Formula & System & Theory & Remark & Result \\
\hline
TaI$_{5}$ + SiH$_{4}$ → Ta(SiH$_{3}$)I$_{4}$ + HI (silylation, gas phase) & - & PW6B95-D3(BJ)//ωB97X-D3(BJ) & not checked against measurements; the saddle lies below the separated products & singlet TS enthalpy relative to isolated reactants (T = 298 K) 98.7 kJ mol⁻¹ \\
gas-phase reaction CH3CH2OH + Si(OH)3(Si(OH)3) → SiH(OH)3 + Si(OH)3(OCH2CH3) & second reactant: a molecular model of an oxygen vacancy, which is an Si-Si bond; surface modeled: silica & PW6B95-D3(BJ)//ωB97X-D3(BJ) & not checked against measurements & singlet TS enthalpy relative to isolated reactants (T = 298 K) 92.2 kJ mol⁻¹ \\
gas-phase reaction BH2(OMe) → BH + MeOH & - & CCSD(T)//PBE0-D3(BJ) & not checked against measurements; the saddle lies below the separated products & one-step activation enthalpy at 298 K 455.8 kJ mol⁻¹ \\
gas-phase reaction GaH2I → GaH + HI & - & ωB97M(2)//PBE0-D3(BJ) & not checked against measurements & one-step activation enthalpy at 298 K 208.7 kJ mol⁻¹ \\